Calculated properties

Compound	Space group	Case	Theory	Remark	Result
PuTe2 (001)	P4/nmm, No. 129	8.7 Å thin film	BEEF-vdW	-	net spin moment 1.70 μ_B/atom
V11Ir	C2/m	neutral V vacancy (site 4 of 5), 24-atom cell, V-rich	PBEsol	doubtful: it relaxed to a cell whose proportions differ from the given one's by over 8%	E_f 3.32 eV